amorphous InGaZnO4 (cooled at 3 K/ps), O atom (bonded to 1 In, 1 Ga and 2 Zn; 3.50 Å from the defect) at interstitial H (charge +1; as a hydroxyl; nearest metals Zn at 2.4 Å, Zn at 2.5 Å, In at 2.6 Å, Ga at 2.9 Å and In at 3.0 Å) by r²SCAN (remark: such values missed their lab check; a learned potential made the glass; includes a lasting rearrangement of the glass) -> ¹⁷O quadrupolar coupling constant C_Q 4.04 MHz, ηQ 0.40